Calculated properties

According to r²SCAN-D4/SMD//B3LYP-D4, In–As oxidation by H$_{2}$O$_{2}$(aq) in InAs modeled as the In(OH)$_{2}$(H$_{2}$O)-AsH$_{2}$ cluster (3 further explicit waters, etchant at 1 mol/L, multistep oxidation) (remark: this method missed its lab check; includes the metal's uptake of water; the metal may hold too few waters) has a Gibbs free energy of the product complex relative to the separated reactants at 25 °C of -282.9 kJ mol⁻¹. At the PBE0-D3(BJ)/SMD//B3LYP-D4 level, the aqueous-phase reaction of H$_{3}$PO$_{4}$, aided by H$_{3}$O⁺, with the silicon nitride model compound Si(NH$_{2}$)$_{3}$-NHSiH$_{3}$ to break the Si–N bond (3 further explicit waters, etchant at 1 mol/L, its parts already together, associative path) (remark: this method missed its lab check) shows a Gibbs free energy of the product complex relative to the separated reactants at 25 °C of -135.4 kJ mol⁻¹. At the r²SCAN-D4/SMD//B3LYP-D4 level, the aqueous cleavage of the Si-Ge bond of SiH2F-GeH3 (a cluster model of SiGe) by HF2⁻ (3 further explicit waters, etchant at 1 mol/L, associative path) (remark: this method missed its lab check) shows a Gibbs free energy of the product complex relative to the separated reactants at 25 °C of -99.9 kJ mol⁻¹. At the ωB97M-V/SMD//B3LYP-D4 level, the aqueous cleavage of the Mo-O bond of MoO2(OH)-OMoO2OH (a cluster model of MoO3) by acetic acid (3 further explicit waters, etchant at 1 mol/L, a path on which the metal first binds the new group) (remark: this method missed its lab check; includes the metal's uptake of water; the metal may hold too few waters; forms with a further bridge, which can be much lower, were left out) shows a Gibbs free energy of the product complex relative to the separated reactants at 25 °C of 56.8 kJ mol⁻¹.